First-principles data

Within LDA, CsCuF4 [P4/mmm, No. 123] is found to have a formation energy of -2.09 eV/atom.

Within WC, Ba2RuFeSe6 [Fm-3m] (remark: doubtful: it includes the strain energy of another functional's geometry) is found to have a formation energy of -0.76 eV/atom.

Within GGA-PBEsol, Mg3HfTi2Cu6 [Cmmm, No. 65] is found to have a formation energy of -0.07 eV/atom.

Within SevenNet-0+D3(BJ) (machine-learned potential), silver tetrachlorogallate (AgGaCl4) [P-1, No. 2] is found to have a formation energy of -1.05 eV/atom.

Within GGA-PBEsol, B4P3As [R3m, No. 160] is found to have a formation energy of -0.33 eV/atom.

Within vdW-DF-C09, ordered VS0.5Se1.5 [Pmm2, No. 25] (remark: doubtful: it includes the strain energy of another functional's geometry) is found to have a formation energy of -0.84 eV/atom.

Within MS-B86bl, VW [Cmmm, No. 65] is found to have a formation energy of -0.10 eV/atom.

Within LDA, TiNbMo6 [P4/mmm, No. 123] (remark: doubtful: it includes the strain energy of another functional's geometry) is found to have a formation energy of -0.11 eV/atom.

Ba5LiZn4 [P4/mmm, No. 123] was studied in r²SCAN, where its formation energy equals -0.13 eV/atom.

ordered Mg0.5Cd0.5Y3Al2 [P4/mmm, No. 123] was studied in MACE-MPA-0 (machine-learned potential), where its formation energy equals -0.37 eV/atom.

C4H3P3 [Pc, No. 7] was studied in r2SCAN+D3(BJ), where its formation energy equals 0.38 eV/atom.

Within LDA, In3GaP2As2 [Amm2] (remark: doubtful: it includes the strain energy of another functional's geometry) is found to have a formation energy of -0.22 eV/atom.

Fr2CuBr5 [P4/mmm, No. 123] was studied in MS2 (remark: doubtful: it includes the strain energy of another functional's geometry), where its formation energy equals -1.10 eV/atom.

Within LDA, Sr2ScTaO6 [P4/mmm, No. 123] (remark: doubtful: it includes the strain energy of another functional's geometry) is found to have a formation energy of -3.51 eV/atom.

NaAgSe [Cmme, No. 67] was studied in WC (remark: doubtful: it includes the strain energy of another functional's geometry), where its formation energy equals -0.52 eV/atom.

Within GGA-PBEsol, ordered CdS0.25Se0.75 [Pmm2, No. 25] is found to have a formation energy of -0.58 eV/atom.